Simulation summary

formula & space group & theory & magnetization M [μB/atom] \\
\hline
rubidium tellurite & C2/m & HSE06 & 0.00 \\